formula	space group	case	functional	remark	result
ordered In0.4Ga0.6P0.4As0.6	#44	-1% biaxial strain in the (001) plane	HSE06	-	theoretical E_g^dir 1.139 eV; strain-induced change in total energy 1.709 meV/atom; mean in-plane stress σ_∥ (positive = tensile) -1.157 GPa
TaNb2HfC4	#25	-	GGA-PBEsol	-	wavenumber of the lowest-lying optical phonon at the Brillouin zone centre (negative if imaginary) 107.9 cm^-1; dimensionless electron–phonon coupling λ_el-ph 0.741; electron mean free path (EMFP) at 300 K 4.282 nm
TaRe3	P2/m	-	r²SCAN	-	N(E) within ~0.2 eV of E_F 0.803 states/eV per atom; mean Fermi velocity ⟨v_F⟩ 5.598 10⁵ m/s; Drude plasma energy ħω_p averaged over directions 7.757 eV; orientation-averaged ρλ product 5.699 10⁻¹⁶ Ω m²
PdIn2	I4/mcm	-	r²SCAN	-	V/N 20.5 Å³/atom
SnCd2Cs2Te4	#12	-	MACE-MPA-0 (machine-learned potential)	-	V/N 40.4 Å³/atom
Pd2Ba	#191	-	LDA	-	wavenumber of the lowest-lying optical phonon at the Brillouin zone centre (negative if imaginary) 78.51 cm^-1
BeZnGe2As4	I-4	-1% uniaxial strain along [110]	GGA-PBEsol	without LO-TO splitting	ω_max(Γ) 523 cm^-1
InAgC4N4	#215	at 3 GPa	LDA	-	theoretical electronic band gap 3.99 eV
BiInO4	#65	+1.5% biaxial strain in the (001) plane, other dimensions held	HISS	-	theoretical electronic band gap 1.92 eV
AgCuSe4O10	#2	-	vdW-DF2	-	magnetization M 0.00 μB/atom
Ca2NaPO	#123	-	mBJ	-	electron band mass 0.38 m_e
IrLaH6	#166	-	MACE-MPA-0 (machine-learned potential)	-	bulk modulus B 69 GPa